Relaxed structures from a DFT study of interstitial He at the coherent twin boundary on (111) in GaP (F-43m); a rotation twin

They can include metastable forms, forms that only their symmetry keeps from distorting, and reference structures, such as a clean host or a free molecule. Many lattices were held, and may come from another functional. Learned potentials proposed many of the starting structures, and made any amorphous part.

A periodic cell with the fault and a point defect at one site (144 Ga, 1 He and 144 P atoms), relaxed in r2SCAN:
289
Lattice="11.5961 -6.695 0 0 13.3901 0 0 0 37.8991" pbc="T T T"
P 9.661 -3.349 2.356
P 3.862 -0.001 2.355
P 7.727 -0.001 2.355
P 11.594 -0.002 2.356
P 1.929 3.346 2.355
P 5.795 3.346 2.358
P 9.661 3.346 2.355
P 3.863 6.693 2.355
P 7.728 6.694 2.354
P 11.594 6.694 2.355
P 1.93 10.042 2.357
P 5.795 10.041 2.355
Ga 11.593 -4.465 3.145
Ga 5.795 -1.117 3.144
Ga 9.66 -1.117 3.143
Ga 3.862 2.23 3.145
Ga 7.728 2.23 3.144
Ga 11.593 2.23 3.144
Ga 1.93 5.577 3.145
Ga 5.796 5.578 3.144
Ga 9.661 5.578 3.144
Ga 3.863 8.925 3.144
Ga 7.728 8.925 3.144
Ga 1.93 12.274 3.145
P 7.729 -4.463 5.511
P 11.595 -4.464 5.512
P 1.931 -1.116 5.511
P 5.796 -1.116 5.511
P 9.662 -1.116 5.51
P 3.864 2.231 5.511
P 7.729 2.231 5.511
P 11.595 2.231 5.511
P 1.931 5.579 5.511
P 5.797 5.579 5.511
P 9.662 5.579 5.511
P 3.864 8.926 5.511
Ga 9.662 -5.579 6.299
Ga 3.863 -2.232 6.3
Ga 7.73 -2.231 6.299
Ga 11.595 -2.232 6.299
Ga 1.932 1.116 6.3
Ga 5.797 1.115 6.299
Ga 9.662 1.116 6.3
Ga 3.864 4.463 6.299
Ga 7.73 4.463 6.299
Ga 1.932 7.811 6.299
Ga 5.797 7.81 6.299
Ga -0.001 11.157 6.299
P 9.664 -5.576 8.665
P 3.866 -2.23 8.665
P 7.732 -2.229 8.664
P 1.933 1.118 8.665
P 5.798 1.117 8.665
P 9.664 1.118 8.665
P 0.001 4.465 8.664
P 3.866 4.466 8.665
P 7.732 4.466 8.664
P 1.934 7.813 8.664
P 5.799 7.813 8.664
P 0.001 11.16 8.664
Ga 5.8 -3.346 9.457
Ga 9.664 -3.344 9.458
Ga 0.001 0.001 9.457
Ga 3.866 0.002 9.459
Ga 7.732 0.003 9.459
Ga 1.934 3.35 9.459
Ga 5.8 3.349 9.457
Ga 9.664 3.35 9.458
Ga 0.001 6.697 9.457
Ga 3.866 6.698 9.458
Ga 7.732 6.698 9.458
Ga 1.934 10.045 9.459
P 5.802 -3.346 11.836
P 9.667 -3.346 11.837
P 0.003 0.001 11.836
P 3.868 0.001 11.837
P 7.734 0.002 11.837
P 1.936 3.349 11.837
P 5.802 3.349 11.836
P 9.667 3.349 11.837
P 0.003 6.696 11.836
P 3.869 6.697 11.837
P 7.734 6.697 11.837
P 1.936 10.044 11.837
Ga 9.667 -5.578 12.627
Ga 3.869 -2.231 12.627
Ga 7.734 -2.23 12.628
Ga 1.935 1.117 12.627
Ga 5.801 1.117 12.628
Ga 9.667 1.117 12.627
Ga 0.003 4.465 12.628
Ga 3.869 4.465 12.627
Ga 7.734 4.465 12.627
Ga 1.936 7.812 12.627
Ga 5.801 7.812 12.627
Ga 0.003 11.159 12.628
P 9.669 -5.578 14.992
P 3.871 -2.231 14.993
P 7.736 -2.231 14.993
P 1.937 1.117 14.992
P 5.803 1.117 14.993
P 9.669 1.117 14.992
P 0.005 4.465 14.993
P 3.871 4.465 14.992
P 7.736 4.464 14.993
P 1.938 7.812 14.993
P 5.803 7.812 14.993
P 0.005 11.16 14.993
Ga 7.736 -4.463 15.781
Ga 1.939 -1.115 15.781
Ga 5.803 -1.115 15.781
Ga 9.668 -1.115 15.781
Ga 0.005 2.233 15.781
Ga 3.87 2.233 15.78
Ga 7.737 2.232 15.781
Ga 1.939 5.58 15.781
Ga 5.803 5.58 15.78
Ga 9.669 5.58 15.781
Ga 0.005 8.928 15.781
Ga 3.87 8.928 15.781
P 7.736 -4.462 18.147
P 1.938 -1.114 18.147
P 5.802 -1.114 18.148
P 9.667 -1.114 18.148
P 0.005 2.233 18.147
P 3.869 2.233 18.147
P 7.736 2.234 18.147
P 1.938 5.581 18.147
P 5.803 5.581 18.147
P 9.669 5.581 18.147
P 0.005 8.928 18.148
P 3.87 8.929 18.148
Ga 5.803 -3.346 18.936
Ga 9.668 -3.346 18.935
Ga 0.005 0.002 18.937
Ga 3.869 0.002 18.936
Ga 7.734 0.002 18.936
Ga 1.936 3.349 18.936
Ga 5.802 3.349 18.934
Ga 9.668 3.35 18.935
Ga 0.005 6.696 18.936
Ga 3.87 6.697 18.935
Ga 7.735 6.697 18.935
Ga 1.937 10.045 18.936
P 5.802 -3.347 21.303
P 9.669 -3.348 21.301
P 0.005 0.001 21.304
P 3.869 0 21.303
P 7.734 0 21.303
P 1.937 3.347 21.303
P 5.801 3.347 21.301
P 9.668 3.348 21.302
P 0.004 6.695 21.303
P 3.87 6.694 21.302
P 7.735 6.695 21.302
P 1.937 10.044 21.302
Ga 9.667 -5.579 22.092
Ga 3.869 -2.231 22.092
Ga 7.737 -2.233 22.089
Ga 1.937 1.115 22.095
Ga 5.801 1.116 22.092
Ga 9.667 1.116 22.091
Ga 0.004 4.463 22.092
Ga 3.869 4.463 22.092
Ga 7.733 4.462 22.088
Ga 1.937 7.813 22.089
Ga 5.802 7.811 22.091
Ga 0.004 11.159 22.092
P 9.666 -5.58 24.459
P 3.867 -2.232 24.459
P 7.737 -2.235 24.455
P 1.935 1.115 24.463
P 5.799 1.115 24.459
P 9.665 1.115 24.458
P 0.003 4.462 24.459
P 3.867 4.462 24.459
P 7.728 4.46 24.455
P 1.934 7.815 24.455
P 5.8 7.81 24.458
P 0.002 11.159 24.459
Ga 5.805 -1.118 25.239
Ga 9.667 -1.116 25.247
Ga 7.732 2.229 25.247
Ga 1.935 5.584 25.239
Ga 5.798 5.579 25.247
Ga 9.66 5.576 25.239
Ga 0 8.928 25.246
Ga 3.868 8.927 25.247
Ga 7.733 8.924 25.247
Ga 1.935 -1.117 25.254
Ga 0.002 2.231 25.254
Ga 3.867 2.231 25.255
P 1.932 -1.115 27.62
P 5.818 -1.13 27.603
P 9.666 -1.117 27.613
P -0.001 2.23 27.62
P 3.863 2.231 27.621
P 7.728 2.228 27.614
P 11.594 2.234 27.612
P 1.931 5.603 27.603
P 5.793 5.577 27.613
P 9.642 5.566 27.603
P 3.866 8.928 27.614
P 7.733 8.922 27.613
Ga 9.663 -3.348 28.407
Ga 3.9 -0.021 28.401
Ga 7.736 -0.001 28.41
Ga 11.592 0.007 28.409
Ga 5.796 3.346 28.408
Ga 9.658 3.341 28.409
Ga 1.931 3.388 28.402
Ga 3.867 6.7 28.41
Ga 7.723 6.693 28.409
Ga 11.559 6.673 28.402
Ga 1.931 10.042 28.406
Ga 5.802 10.035 28.409
He 1.93 1.114 29.49
P 9.659 -3.348 30.786
P 3.893 -0.017 30.795
P 7.734 -0.003 30.788
P 11.593 0.005 30.788
P 5.798 3.347 30.787
P 9.658 3.343 30.788
P 1.93 3.381 30.795
P 3.863 6.699 30.788
P 7.723 6.691 30.788
P 11.565 6.678 30.796
P 1.93 10.041 30.785
P 5.8 10.038 30.788
Ga 11.594 -4.463 31.573
Ga 5.813 -1.127 31.591
Ga 9.665 -1.117 31.579
Ga 3.864 2.232 31.573
Ga 7.727 2.228 31.58
Ga 11.592 2.234 31.579
Ga 1.93 5.598 31.591
Ga 5.792 5.578 31.58
Ga 9.645 5.569 31.59
Ga 3.864 8.929 31.579
Ga 7.73 8.922 31.579
Ga 1.931 12.274 31.572
P 11.592 -4.465 33.94
P 9.661 -1.117 33.944
P 3.861 2.23 33.94
P 7.726 2.229 33.945
P 11.592 2.231 33.945
P 5.793 5.577 33.945
P 3.862 8.926 33.944
P 7.727 8.924 33.944
P 1.928 12.273 33.94
P 5.799 -1.121 33.953
P 1.928 5.583 33.953
P 9.654 5.574 33.953
Ga 7.731 -2.235 34.737
Ga 11.592 -2.234 34.733
Ga 1.929 1.115 34.729
Ga 5.793 1.114 34.733
Ga 9.659 1.115 34.733
Ga 3.86 4.462 34.733
Ga 7.722 4.459 34.738
Ga 11.592 4.463 34.732
Ga 1.929 7.814 34.737
Ga 5.794 7.81 34.733
Ga 9.66 7.809 34.732
Ga 3.86 11.158 34.732
P 7.728 -2.236 37.102
P 11.592 -2.235 37.1
P 1.929 1.113 37.097
P 5.794 1.113 37.099
P 9.66 1.112 37.099
P 3.861 4.459 37.1
P 7.726 4.458 37.103
P 11.593 4.461 37.099
P 1.929 7.81 37.102
P 5.795 7.807 37.099
P 9.661 7.808 37.098
P 3.861 11.155 37.099
Ga 9.66 -3.351 37.889
Ga 3.862 -0.003 37.887
Ga 7.727 -0.003 37.887
Ga 11.593 -0.003 37.888
Ga 1.929 3.344 37.887
Ga 5.793 3.343 37.891
Ga 9.661 3.344 37.887
Ga 3.862 6.692 37.887
Ga 7.728 6.691 37.886
Ga 11.593 6.693 37.887
Ga 1.929 10.041 37.89
Ga 5.794 10.039 37.887

A periodic cell with the fault and a point defect at one site (144 Ga, 1 He and 144 P atoms), relaxed in r2SCAN:
289
Lattice="11.5961 -6.695 0 0 13.3901 0 0 0 37.8991" pbc="T T T"
P 9.656 -3.351 2.353
P 3.858 -0.003 2.354
P 7.722 -0.003 2.352
P 11.589 -0.004 2.354
P 1.926 3.343 2.354
P 5.79 3.343 2.355
P 9.656 3.344 2.353
P 3.858 6.69 2.352
P 7.723 6.691 2.353
P 11.59 6.692 2.352
P 1.926 10.039 2.353
P 5.791 10.039 2.354
Ga 11.589 -4.467 3.143
Ga 5.79 -1.119 3.143
Ga 9.655 -1.118 3.14
Ga 3.858 2.228 3.147
Ga 7.724 2.228 3.143
Ga 11.589 2.229 3.142
Ga 1.926 5.575 3.143
Ga 5.79 5.575 3.143
Ga 9.658 5.577 3.14
Ga 3.858 8.921 3.14
Ga 7.724 8.923 3.142
Ga 1.926 12.271 3.143
P 11.592 -4.469 5.51
P 5.792 -1.12 5.51
P 9.653 -1.118 5.506
P 3.86 2.227 5.514
P 7.724 2.227 5.51
P 11.591 2.227 5.509
P 1.928 5.573 5.51
P 5.792 5.573 5.51
P 9.662 5.577 5.506
P 3.86 8.917 5.506
P 7.725 8.922 5.509
P 1.927 12.27 5.51
Ga 7.724 -2.237 6.298
Ga 11.586 -2.234 6.289
Ga 1.927 1.111 6.305
Ga 5.793 1.11 6.305
Ga 9.658 1.113 6.298
Ga 3.86 4.458 6.305
Ga 7.731 4.461 6.289
Ga 11.592 4.458 6.298
Ga 1.926 7.804 6.298
Ga 5.794 7.804 6.298
Ga 9.658 7.808 6.298
Ga 3.86 11.148 6.289
P 7.724 -2.237 8.664
P 11.572 -2.224 8.653
P 1.93 1.111 8.67
P 5.795 1.111 8.67
P 9.658 1.114 8.664
P 3.863 4.458 8.67
P 7.748 4.47 8.653
P 1.928 7.802 8.664
P 5.797 7.803 8.664
P 9.663 7.809 8.664
P 3.863 11.129 8.653
P 0.001 11.154 8.664
Ga 9.654 -3.351 9.46
Ga 3.863 -0.045 9.451
Ga 7.728 -0.004 9.457
Ga 11.589 0.001 9.46
Ga 9.668 3.344 9.46
Ga 1.895 3.364 9.451
Ga 5.831 3.363 9.452
Ga 3.863 6.69 9.457
Ga 7.733 6.696 9.46
Ga 11.595 6.691 9.457
Ga 1.927 10.031 9.459
Ga 5.798 10.031 9.459
He 3.863 2.226 10.541
P 9.657 -3.351 11.838
P 3.864 -0.039 11.844
P 7.731 -0.006 11.836
P 11.591 -0.002 11.838
P 9.667 3.345 11.838
P 1.901 3.36 11.844
P 5.826 3.359 11.845
P 3.864 6.691 11.836
P 7.733 6.693 11.838
P 11.594 6.689 11.837
P 1.931 10.032 11.838
P 5.797 10.033 11.838
Ga 7.726 -2.237 12.628
Ga 11.578 -2.227 12.642
Ga 1.931 1.111 12.622
Ga 5.797 1.11 12.622
Ga 9.66 1.114 12.629
Ga 3.864 4.458 12.622
Ga 7.746 4.468 12.641
Ga 1.93 7.802 12.629
Ga 5.798 7.803 12.629
Ga 9.664 7.808 12.629
Ga 3.863 11.134 12.641
Ga 0.002 11.153 12.629
P 7.73 -2.235 14.994
P 11.591 -2.232 15.003
P 1.933 1.112 14.989
P 5.798 1.112 14.99
P 9.663 1.113 14.994
P 3.866 4.459 14.989
P 7.736 4.463 15.003
P 1.932 7.806 14.994
P 5.798 7.806 14.994
P 9.665 7.808 14.995
P 3.866 11.149 15.002
P 0.002 11.155 14.995
Ga 5.798 -1.119 15.782
Ga 9.659 -1.117 15.787
Ga 0.001 2.228 15.783
Ga 3.865 2.228 15.779
Ga 7.73 2.228 15.782
Ga 1.934 5.575 15.782
Ga 5.798 5.575 15.782
Ga 9.668 5.578 15.788
Ga 0 8.923 15.783
Ga 3.865 8.918 15.787
Ga 7.731 8.923 15.783
Ga 1.934 12.271 15.783
P 7.731 -4.464 18.149
P 1.933 -1.116 18.149
P 5.798 -1.116 18.149
P 0.001 2.23 18.149
P 3.866 2.231 18.146
P 7.731 2.231 18.149
P 1.933 5.578 18.149
P 5.798 5.578 18.149
P 0 8.926 18.149
P 9.662 -1.115 18.152
P 9.666 5.58 18.153
P 3.866 8.924 18.152
Ga 5.798 -3.348 18.938
Ga 9.664 -3.348 18.937
Ga 0.001 0 18.941
Ga 3.866 0 18.936
Ga 7.73 0 18.939
Ga 1.933 3.347 18.936
Ga 5.798 3.347 18.937
Ga 9.663 3.347 18.937
Ga 0 6.694 18.938
Ga 3.866 6.693 18.939
Ga 7.73 6.695 18.937
Ga 1.933 10.042 18.937
P 5.798 -3.346 21.305
P 9.663 -3.347 21.304
P 0 0.001 21.307
P 3.865 0.002 21.304
P 7.73 0.002 21.306
P 1.933 3.349 21.304
P 5.798 3.349 21.304
P 9.663 3.349 21.304
P 0 6.696 21.305
P 3.865 6.696 21.305
P 7.73 6.696 21.304
P 1.932 10.044 21.304
Ga 9.663 -5.578 22.094
Ga 3.865 -2.23 22.093
Ga 7.731 -2.23 22.093
Ga 1.933 1.118 22.094
Ga 5.797 1.118 22.094
Ga 9.663 1.117 22.093
Ga 0 4.464 22.093
Ga 3.865 4.464 22.093
Ga 7.73 4.465 22.093
Ga 1.932 7.812 22.094
Ga 5.798 7.812 22.094
Ga 0 11.159 22.094
P 9.662 -5.577 24.461
P 3.864 -2.23 24.46
P 7.729 -2.23 24.46
P 11.595 -2.23 24.46
P 1.931 1.118 24.461
P 5.796 1.118 24.461
P 9.662 1.118 24.46
P 3.864 4.465 24.46
P 7.729 4.465 24.46
P 11.594 4.466 24.461
P 1.931 7.813 24.46
P 5.797 7.813 24.46
Ga 7.729 -4.462 25.249
Ga 11.594 -4.461 25.248
Ga 1.931 -1.114 25.249
Ga 5.796 -1.114 25.248
Ga 9.661 -1.114 25.248
Ga 3.863 2.234 25.249
Ga 7.729 2.233 25.248
Ga 11.594 2.234 25.249
Ga 1.931 5.581 25.248
Ga 5.796 5.582 25.248
Ga 9.661 5.581 25.248
Ga 3.863 8.929 25.248
P 7.728 -4.462 27.615
P 11.594 -4.462 27.614
P 1.93 -1.114 27.614
P 5.796 -1.115 27.614
P 9.661 -1.115 27.614
P 3.863 2.233 27.615
P 7.729 2.233 27.614
P 11.594 2.233 27.614
P 1.93 5.58 27.614
P 5.796 5.581 27.614
P 9.661 5.581 27.614
P 3.863 8.928 27.614
Ga 11.593 -6.694 28.408
Ga 5.795 -3.346 28.408
Ga 9.661 -3.346 28.408
Ga 3.863 0.001 28.408
Ga 7.728 0.001 28.408
Ga 11.593 0.001 28.407
Ga 1.93 3.349 28.408
Ga 5.796 3.349 28.407
Ga 9.661 3.349 28.408
Ga 3.863 6.696 28.408
Ga 7.728 6.696 28.408
Ga 1.93 10.044 28.408
P 9.657 -3.347 30.786
P 3.859 0 30.786
P 7.724 0 30.786
P 11.59 0 30.786
P 1.926 3.348 30.786
P 5.792 3.348 30.786
P 9.657 3.348 30.786
P 3.859 6.695 30.786
P 7.725 6.695 30.787
P 11.59 6.695 30.787
P 1.926 10.043 30.787
P 5.792 10.043 30.787
Ga 11.59 -4.463 31.577
Ga 5.792 -1.116 31.577
Ga 9.657 -1.116 31.577
Ga 3.859 2.232 31.576
Ga 7.724 2.232 31.577
Ga 11.59 2.232 31.577
Ga 1.926 5.58 31.577
Ga 5.791 5.579 31.577
Ga 9.657 5.579 31.577
Ga 3.859 8.927 31.577
Ga 7.725 8.927 31.577
Ga 1.927 12.275 31.577
P 11.588 -4.463 33.942
P 5.79 -1.116 33.943
P 9.656 -1.116 33.942
P 3.857 2.232 33.942
P 7.723 2.232 33.942
P 11.588 2.232 33.942
P 1.924 5.579 33.942
P 5.79 5.579 33.942
P 9.655 5.579 33.943
P 3.857 8.927 33.942
P 7.722 8.927 33.942
P 1.925 12.275 33.942
Ga 7.723 -2.232 34.731
Ga 11.588 -2.232 34.731
Ga 1.925 1.116 34.73
Ga 5.79 1.116 34.73
Ga 9.655 1.116 34.731
Ga 3.857 4.464 34.73
Ga 7.722 4.463 34.731
Ga 11.588 4.463 34.731
Ga 1.925 7.811 34.731
Ga 5.79 7.81 34.731
Ga 9.655 7.811 34.731
Ga 3.857 11.159 34.731
P 7.724 -2.233 37.097
P 11.59 -2.233 37.097
P 1.926 1.115 37.097
P 5.791 1.115 37.097
P 9.657 1.115 37.097
P 3.859 4.462 37.097
P 7.723 4.462 37.098
P 11.589 4.462 37.097
P 1.926 7.809 37.097
P 5.791 7.81 37.097
P 9.656 7.81 37.097
P 3.859 11.157 37.097
Ga 9.657 -3.349 37.885
Ga 3.859 -0.001 37.886
Ga 7.724 -0.001 37.885
Ga 11.589 -0.002 37.886
Ga 1.927 3.346 37.886
Ga 5.791 3.346 37.887
Ga 9.657 3.346 37.885
Ga 3.859 6.693 37.884
Ga 7.724 6.694 37.886
Ga 11.589 6.694 37.884
Ga 1.926 10.041 37.885
Ga 5.791 10.041 37.886

A periodic cell with the fault and a point defect at one site (144 Ga, 1 He and 144 P atoms), relaxed in r2SCAN:
289
Lattice="11.5961 -6.695 0 0 13.3901 0 0 0 37.8991" pbc="T T T"
He 3.865 2.237 0.778
P 5.797 -3.344 2.356
P 9.66 -3.34 2.355
P 0.001 0.007 2.354
P 3.864 -0.003 2.361
P 7.726 0.009 2.355
P 11.593 0.007 2.357
P 1.924 3.357 2.36
P 5.803 3.357 2.362
P 9.664 3.355 2.355
P 3.864 6.698 2.354
P 7.731 6.702 2.356
P 1.931 10.045 2.355
Ga 7.73 -4.457 3.144
Ga 11.592 -4.454 3.146
Ga 1.932 -1.114 3.146
Ga 5.796 -1.113 3.146
Ga 9.658 -1.108 3.143
Ga 7.731 2.242 3.147
Ga 11.595 2.238 3.145
Ga 1.928 5.585 3.147
Ga 5.8 5.585 3.147
Ga 9.665 5.587 3.143
Ga 3.864 8.929 3.143
Ga 3.862 2.237 3.193
P 7.729 -4.459 5.512
P 11.592 -4.46 5.513
P 1.929 -1.114 5.513
P 5.797 -1.114 5.514
P 9.662 -1.113 5.51
P 3.863 2.234 5.543
P 7.731 2.234 5.514
P 11.594 2.235 5.512
P 1.93 5.584 5.514
P 5.797 5.585 5.514
P 9.662 5.583 5.511
P 3.863 8.93 5.511
Ga 9.66 -5.576 6.301
Ga 3.863 -2.229 6.301
Ga 7.73 -2.228 6.301
Ga 11.594 -2.229 6.301
Ga 1.923 1.115 6.308
Ga 5.803 1.115 6.308
Ga 9.663 1.118 6.302
Ga 3.864 4.474 6.307
Ga 7.729 4.467 6.3
Ga 11.593 4.466 6.302
Ga 1.931 7.815 6.302
Ga 5.796 7.816 6.302
P 7.73 -2.233 8.667
P 1.929 1.113 8.672
P 5.8 1.113 8.671
P 9.664 1.114 8.667
P 0 4.462 8.667
P 3.865 4.464 8.671
P 7.73 4.462 8.666
P 11.595 4.462 8.667
P 1.932 7.811 8.667
P 5.797 7.811 8.667
P 9.662 7.809 8.666
P 3.865 11.157 8.666
Ga 5.797 -3.348 9.461
Ga 9.663 -3.349 9.459
Ga 3.865 -0.002 9.46
Ga 7.733 -0.003 9.462
Ga 1.932 3.346 9.461
Ga 5.799 3.346 9.461
Ga 9.663 3.345 9.46
Ga 0 6.693 9.461
Ga 3.865 6.695 9.462
Ga 7.73 6.694 9.46
Ga 11.593 6.692 9.463
Ga 1.932 10.042 9.46
P 9.663 -3.353 11.838
P 3.865 -0.005 11.838
P 7.732 -0.005 11.84
P 1.933 3.343 11.839
P 5.798 3.343 11.84
P 9.663 3.343 11.838
P 0 6.69 11.84
P 3.865 6.691 11.84
P 7.73 6.69 11.838
P 1.932 10.038 11.839
P 5.798 10.038 11.839
P -0.001 13.385 11.841
Ga 7.731 -2.237 12.629
Ga 1.932 1.11 12.629
Ga 5.798 1.11 12.629
Ga 9.664 1.111 12.63
Ga 0 4.458 12.629
Ga 3.865 4.459 12.629
Ga 7.73 4.458 12.629
Ga 1.932 7.806 12.63
Ga 5.798 7.806 12.63
Ga 9.662 7.806 12.629
Ga -0.001 11.153 12.629
Ga 3.865 11.154 12.629
P 7.73 -2.239 14.994
P 11.595 -2.238 14.994
P 1.932 1.109 14.994
P 5.797 1.109 14.994
P 9.663 1.109 14.994
P 3.865 4.457 14.994
P 7.73 4.456 14.994
P 1.932 7.804 14.994
P 5.797 7.804 14.995
P 9.662 7.804 14.994
P -0.001 11.152 14.994
P 3.865 11.152 14.994
Ga 5.797 -1.123 15.782
Ga 9.662 -1.123 15.782
Ga -0.001 2.225 15.782
Ga 3.864 2.224 15.782
Ga 7.73 2.224 15.782
Ga 1.932 5.572 15.782
Ga 5.797 5.572 15.782
Ga 9.662 5.572 15.782
Ga -0.001 8.92 15.783
Ga 3.864 8.92 15.783
Ga 7.73 8.92 15.783
Ga 1.932 12.267 15.782
P 5.797 -1.12 18.148
P 9.663 -1.119 18.148
P -0.001 2.227 18.148
P 3.865 2.228 18.149
P 7.731 2.228 18.148
P 1.933 5.575 18.148
P 5.797 5.575 18.148
P 9.663 5.576 18.149
P -0.001 8.922 18.149
P 3.865 8.923 18.149
P 7.731 8.923 18.149
P 1.933 12.27 18.148
Ga 9.663 -3.351 18.936
Ga 3.865 -0.004 18.936
Ga 7.73 -0.004 18.936
Ga 1.932 3.343 18.936
Ga 5.798 3.343 18.937
Ga 9.663 3.344 18.936
Ga 0 6.69 18.937
Ga 3.865 6.691 18.936
Ga 7.73 6.691 18.936
Ga 1.932 10.039 18.936
Ga 5.798 10.038 18.937
Ga 0 13.386 18.937
P 9.665 -3.352 21.303
P 3.867 -0.004 21.303
P 7.732 -0.005 21.303
P 1.934 3.343 21.303
P 5.8 3.343 21.304
P 9.665 3.343 21.302
P 0.002 6.691 21.303
P 3.867 6.69 21.302
P 7.732 6.69 21.303
P 1.934 10.038 21.303
P 5.8 10.038 21.303
P 0.002 13.386 21.303
Ga 7.733 -2.236 22.092
Ga 1.935 1.111 22.092
Ga 5.799 1.111 22.092
Ga 9.664 1.111 22.091
Ga 0.001 4.459 22.091
Ga 3.866 4.459 22.091
Ga 7.733 4.459 22.092
Ga 1.935 7.806 22.091
Ga 5.799 7.806 22.091
Ga 9.665 7.806 22.091
Ga 0.001 11.154 22.091
Ga 3.867 11.154 22.091
P 9.666 -5.582 24.458
P 3.868 -2.234 24.458
P 7.732 -2.234 24.458
P 1.935 1.113 24.459
P 5.8 1.114 24.459
P 9.665 1.113 24.458
P 0.002 4.461 24.458
P 3.868 4.461 24.458
P 7.733 4.461 24.458
P 1.935 7.808 24.458
P 5.8 7.808 24.458
P 0.002 11.156 24.458
Ga 5.8 -1.118 25.246
Ga 9.665 -1.118 25.246
Ga 0.002 2.23 25.246
Ga 3.867 2.229 25.247
Ga 7.733 2.229 25.247
Ga 1.935 5.577 25.246
Ga 5.8 5.577 25.246
Ga 9.665 5.577 25.246
Ga 0.002 8.925 25.246
Ga 3.867 8.924 25.246
Ga 7.733 8.924 25.246
Ga 1.935 12.271 25.247
P 7.732 -4.464 27.611
P 1.934 -1.115 27.612
P 5.799 -1.115 27.612
P 9.665 -1.116 27.611
P 0.001 2.232 27.612
P 3.867 2.232 27.612
P 7.732 2.232 27.612
P 1.933 5.58 27.611
P 5.799 5.58 27.612
P 9.666 5.579 27.611
P 0.001 8.927 27.611
P 3.867 8.928 27.611
Ga 5.799 -3.347 28.405
Ga 9.664 -3.347 28.404
Ga 0.002 0.001 28.406
Ga 3.866 0.001 28.406
Ga 7.732 0 28.404
Ga 1.934 3.349 28.405
Ga 5.799 3.349 28.406
Ga 9.665 3.348 28.405
Ga 0.001 6.696 28.405
Ga 3.866 6.696 28.404
Ga 7.733 6.695 28.404
Ga 1.933 10.043 28.404
P 5.8 -3.344 30.783
P 9.664 -3.343 30.783
P 0.003 0.005 30.783
P 3.867 0.005 30.784
P 7.731 0.005 30.782
P 1.935 3.352 30.784
P 5.8 3.352 30.784
P 9.666 3.352 30.783
P 0.001 6.7 30.783
P 3.867 6.698 30.782
P 7.734 6.7 30.783
P 1.935 10.046 30.783
Ga 7.733 -4.459 31.574
Ga 1.935 -1.112 31.573
Ga 5.8 -1.112 31.573
Ga 9.663 -1.11 31.572
Ga 0.001 2.238 31.573
Ga 3.867 2.237 31.577
Ga 7.734 2.237 31.573
Ga 1.934 5.584 31.573
Ga 5.801 5.584 31.573
Ga 9.667 5.585 31.573
Ga 0.002 8.932 31.574
Ga 3.868 8.929 31.572
P 7.732 -4.458 33.939
P 1.934 -1.111 33.938
P 5.799 -1.11 33.938
P 9.66 -1.108 33.937
P 0.001 2.238 33.938
P 3.866 2.238 33.942
P 7.732 2.238 33.938
P 1.932 5.585 33.938
P 5.8 5.586 33.937
P 9.669 5.587 33.938
P 0.001 8.932 33.94
P 3.867 8.928 33.937
Ga 9.665 -5.572 34.728
Ga 3.866 -2.231 34.719
Ga 7.73 -2.226 34.728
Ga 11.593 -2.223 34.72
Ga 1.932 1.12 34.728
Ga 5.801 1.121 34.729
Ga 9.664 1.124 34.728
Ga 3.866 4.473 34.728
Ga 7.736 4.472 34.72
Ga 1.933 7.816 34.728
Ga 5.801 7.816 34.729
Ga 0.003 11.163 34.729
P 9.664 -5.572 37.096
P 7.73 -2.227 37.096
P 11.574 -2.211 37.086
P 1.926 1.117 37.091
P 5.804 1.117 37.091
P 9.661 1.124 37.095
P 3.867 4.475 37.09
P 7.755 4.482 37.087
P 1.932 7.812 37.096
P 5.799 7.814 37.096
P 3.868 11.136 37.086
P 0.006 11.163 37.096
Ga 5.805 -3.349 37.888
Ga 9.658 -3.343 37.887
Ga -0.001 0.005 37.884
Ga 3.866 -0.039 37.872
Ga 7.73 0.005 37.884
Ga 11.592 0.014 37.889
Ga 1.895 3.375 37.87
Ga 5.837 3.375 37.872
Ga 9.673 3.353 37.888
Ga 3.866 6.699 37.884
Ga 7.734 6.708 37.888
Ga 1.931 10.04 37.886
